Simulation summary

- reaction 2 Al(CH3)3(g) + 5 MoO2Br2(g) → Mo(s) + 4 MoOBr2(g) + 2 AlBr(g) + 6 CO(g) + 9 H2(g): CCSD(T) with measured sublimation enthalpies reaction enthalpy ΔH at T = 298 K 13.96 eV
- reaction Rh(CH2CHCHCH2)Cp(g) + 1/4 CH3OH(g) → Rh(s) + CpH(g) + CH2CHCHCH2(g) + 1/4 CO(g): ωB97M(2) with measured sublimation enthalpies (remark: the same calculation in ωB97M-V missed its lab check) reaction enthalpy ΔH at T = 298 K 0.50 eV
- reaction Ru(C2H5)Cp(CO)2(g) + 2 CH3CH2OH(g) → Ru(s) + 2 CH3CHO(g) + 7/2 C2H4(g) + 2 CO(g): ωB97M(2) with measured sublimation enthalpies (remark: the same calculation in ωB97M-V missed its lab check) reaction enthalpy ΔH at T = 298 K 3.78 eV
- reaction Ir(CH2CHCHCH2)Cp(g) + 47/2 H2O2(g) → Ir(s) + 9 CO2(g) + 29 H2O(g): CCSD(T) with measured sublimation enthalpies reaction enthalpy ΔH at T = 298 K -79.17 eV